Computed values

When substitutional P on the O site (P_O) in monoclinic hafnia (on the O site with 3 Hf neighbours at a mean 2.08 Å, net spin 1 μB at charge +6 and 0 μB at charge +5, in a metastable form at charge +5) is calculated with HISS (remark: it has rearranged away from the named sites; one charge is never the lowest (negative U); an unsure charge correction; one vibration describes it poorly; the host also self-traps holes; such barriers missed their lab check, and real ones can be far lower), the classical h⁺ capture barrier (CCD curve crossing, q_initial = +5) is 0.06 eV and the Marcus-theory energy barrier to hole capture, initial charge +5 is 0.03 eV.